DFT results

Task: estimate the the RPA on a reaction (on r2SCAN's orbitals) result for Al2 Mg1 Se4 [#164].
Answer: ΔE (RPA) for Se(s) loss 1.82 eV per Se atom